Computed values

TaSe2 (Fmm2) / r2SCAN+rVV10 / electron mass (along a) 1.1 m_e / electron mass (along c) 1.8 m_e / electron mass (along b) 4.0 m_e
LiSr3NbO6 (R-3c) / r2SCAN / electron mass (in the ab plane) 2.1 m_e / electron mass (along c) 1.0 m_e